{"formula": "orthorhombic TiNb2Si6", "sg": "C222", "xc": "r²SCAN+SOC", "DOS near E_F (about ±0.2 eV) [states/eV per atom]": 0.242}
{"formula": "ScHfO", "sg": "P4/nmm", "xc": "vdW-DF3-opt2", "DOS near E_F (about ±0.2 eV) [states/eV per atom]": 0.551}
{"formula": "tetragonal Ti2PdCoZn2In2", "sg": "P-4m2", "xc": "LDA", "DOS near E_F (about ±0.2 eV) [states/eV per atom]": 0.362}
{"formula": "rhombohedral Sc3S2", "sg": "R-3m", "case": "-1.2% uniaxial strain along [0001]", "xc": "r²SCAN", "DOS near E_F (about ±0.2 eV) [states/eV per atom]": 0.851, "orientationally averaged unscreened plasma frequency [eV]": 2.266, "intraband plasma energy for polarisation parallel to the basal plane [eV]": 2.119, "Drude plasma energy ħω_p along the c axis [eV]": 2.533, "⟨ρλ⟩ (orientational average) [10⁻¹⁶ Ω m²]": 23.35, "in-plane ρ_0 × λ (⊥ c) [10⁻¹⁶ Ω m²]": 24.92}
{"formula": "cubic ordered TiGa0.5Al0.5", "sg": "Fm-3m", "case": "on the lattice of Sc2GaAl", "xc": "GGA-PBEsol", "DOS near E_F (about ±0.2 eV) [states/eV per atom]": 1.443, "⟨v_F⟩ [10⁵ m/s]": 2.365, "spin polarization P close to the Fermi level [%]": 10.15, "highest spin moment of any atom [Bohr magnetons]": 0.378}
{"formula": "rhombohedral Hf2V2W3", "sg": "R-3m", "xc": "r²SCAN", "DOS near E_F (about ±0.2 eV) [states/eV per atom]": 1.096}
{"formula": "alpha-Zr", "case": "+4.5% shear strain between [11-20] and [0001]", "xc": "HSE", "DOS near E_F (about ±0.2 eV) [states/eV per atom]": 0.627, "⟨v_F⟩ [10⁵ m/s]": 4.644}
{"formula": "cubic MoRu", "sg": "Pm-3m", "xc": "MS0", "DOS near E_F (about ±0.2 eV) [states/eV per atom]": 1.312, "⟨v_F⟩ [10⁵ m/s]": 4.688, "spin polarization P close to the Fermi level [%]": 23.91, "highest spin moment of any atom [Bohr magnetons]": 0.563}
{"formula": "tetragonal Ni3Sn", "sg": "I4/mmm", "case": "-2% biaxial strain in the (110) plane", "xc": "rev-vdW-DF2", "DOS near E_F (about ±0.2 eV) [states/eV per atom]": 0.621, "⟨v_F⟩ [10⁵ m/s]": 4.218}
{"formula": "hexagonal Ti4ZnC2S", "sg": "P-6m2", "xc": "HSE", "DOS near E_F (about ±0.2 eV) [states/eV per atom]": 0.276}
{"formula": "tetragonal W2NbRu2Cu", "sg": "P4mm", "xc": "BEEF-vdW", "DOS near E_F (about ±0.2 eV) [states/eV per atom]": 1.024}
{"formula": "tetragonal TaIrGa5", "sg": "P4/mmm", "case": "on the lattice of ZrIrGa5", "xc": "LDA", "DOS near E_F (about ±0.2 eV) [states/eV per atom]": 0.408}
{"formula": "hexagonal ScCu2", "sg": "P6/mmm", "xc": "r²SCAN", "DOS near E_F (about ±0.2 eV) [states/eV per atom]": 0.675, "⟨v_F⟩ [10⁵ m/s]": 4.798, "orientationally averaged unscreened plasma frequency [eV]": 5.640, "intraband plasma energy for polarisation parallel to the basal plane [eV]": 6.182, "Drude plasma energy ħω_p along the c axis [eV]": 4.358, "⟨ρλ⟩ (orientational average) [10⁻¹⁶ Ω m²]": 8.982}
{"formula": "PtB", "sg": "P63/mmc", "xc": "HSE", "DOS near E_F (about ±0.2 eV) [states/eV per atom]": 0.305, "⟨v_F⟩ [10⁵ m/s]": 8.063}
{"formula": "cubic Cd6Ga2N", "sg": "Fm-3m", "case": "on the lattice of Mg6Ga2N", "xc": "WC", "DOS near E_F (about ±0.2 eV) [states/eV per atom]": 0.341}
{"formula": "tetragonal Zn2BC2", "sg": "I4/mmm", "xc": "GGA-PBEsol", "DOS near E_F (about ±0.2 eV) [states/eV per atom]": 0.156, "Hill shear modulus [GPa]": 40.40, "Young's modulus (Voigt–Reuss–Hill average) [GPa]": 110.6, "c11 [GPa]": 211.8, "c12 [GPa]": 112.3, "c13 [GPa]": 54.56}
{"formula": "trigonal HfTi2S5Se", "sg": "P3m1", "xc": "rVV10", "DOS near E_F (about ±0.2 eV) [states/eV per atom]": 0.165}
{"formula": "monoclinic Cu2Te2S", "sg": "C2/m", "case": "+1.5% biaxial strain in the (001) plane", "xc": "optB86b-vdW", "DOS near E_F (about ±0.2 eV) [states/eV per atom]": 0.439}
{"formula": "trigonal BaPdBiO6", "sg": "P312", "xc": "GGA-PBEsol", "DOS near E_F (about ±0.2 eV) [states/eV per atom]": 0.960, "Hill shear modulus [GPa]": 29.07, "Young's modulus (Voigt–Reuss–Hill average) [GPa]": 78.17, "c11 [GPa]": 154.3, "c12 [GPa]": 95.18, "c13 [GPa]": 53.76}
{"formula": "CaRh2GaSi", "sg": "I4mm", "case": "at 10 GPa", "xc": "HISS+SOC", "DOS near E_F (about ±0.2 eV) [states/eV per atom]": 0.280}
{"formula": "orthorhombic Ba3Y", "sg": "Cmmm", "xc": "LDA", "DOS near E_F (about ±0.2 eV) [states/eV per atom]": 1.188, "⟨v_F⟩ [10⁵ m/s]": 2.578}
{"formula": "orthorhombic MgAl", "sg": "Cmcm", "xc": "HSE", "DOS near E_F (about ±0.2 eV) [states/eV per atom]": 0.387}
{"formula": "Sr2CuO3", "sg": "Immm", "case": "-1% biaxial strain in the (010) plane", "xc": "rMS-RPBEl", "DOS near E_F (about ±0.2 eV) [states/eV per atom]": 0.116, "total energy per atom referenced to zero strain [meV atom⁻¹]": 2.015, "mean in-plane normal stress in the tension-positive convention [GPa]": -1.901}
{"formula": "CrB-type TaB", "case": "+1.6% biaxial strain in the (001) plane, other dimensions held", "xc": "r²SCAN", "DOS near E_F (about ±0.2 eV) [states/eV per atom]": 0.214, "⟨v_F⟩ [10⁵ m/s]": 6.531, "total energy per atom referenced to zero strain [meV atom⁻¹]": 12.35, "mean in-plane normal stress in the tension-positive convention [GPa]": 10.55}
{"formula": "hexagonal CdTi4SnC2", "sg": "P-6m2", "xc": "r²SCAN+rVV10", "DOS near E_F (about ±0.2 eV) [states/eV per atom]": 0.348}
{"formula": "HfTiZnIn", "sg": "P4mm", "xc": "TPSS", "DOS near E_F (about ±0.2 eV) [states/eV per atom]": 0.938, "⟨v_F⟩ [10⁵ m/s]": 2.706}
{"formula": "rhombohedral InVO2", "sg": "R-3m", "case": "+1.5% shear strain between [0001] and [1-100]", "xc": "r²SCAN", "DOS near E_F (about ±0.2 eV) [states/eV per atom]": 0.522, "⟨v_F⟩ [10⁵ m/s]": 1.926, "spin polarization P close to the Fermi level [%]": 77.98, "highest spin moment of any atom [Bohr magnetons]": 1.550, "total energy per atom referenced to zero strain [meV atom⁻¹]": 0.306, "τ_shear [GPa]": 0.504}
{"formula": "hexagonal Mn2N", "sg": "P6_3/mmc", "case": "+3.6% biaxial strain in the (0001) plane, other dimensions held", "xc": "r²SCAN", "DOS near E_F (about ±0.2 eV) [states/eV per atom]": 0.856, "total energy per atom referenced to zero strain [meV atom⁻¹]": 48.94, "mean in-plane normal stress in the tension-positive convention [GPa]": 23.35}
{"formula": "cubic CrFeCoPb", "sg": "F-43m", "xc": "r²SCAN+rVV10", "DOS near E_F (about ±0.2 eV) [states/eV per atom]": 1.263, "⟨v_F⟩ [10⁵ m/s]": 1.793, "spin polarization P close to the Fermi level [%]": -34.57, "highest spin moment of any atom [Bohr magnetons]": 2.192}
{"formula": "trigonal NiAl2", "sg": "P-3m1", "xc": "HSE", "DOS near E_F (about ±0.2 eV) [states/eV per atom]": 0.285, "⟨v_F⟩ [10⁵ m/s]": 8.029}
{"formula": "TaW2MoCo2", "sg": "Fmm2", "case": "on the lattice of TaNb2MoCo2", "xc": "HSE", "DOS near E_F (about ±0.2 eV) [states/eV per atom]": 0.446}
{"formula": "tetragonal Pt2NiRu5", "sg": "I4/mmm", "xc": "r²SCAN+rVV10", "DOS near E_F (about ±0.2 eV) [states/eV per atom]": 1.175}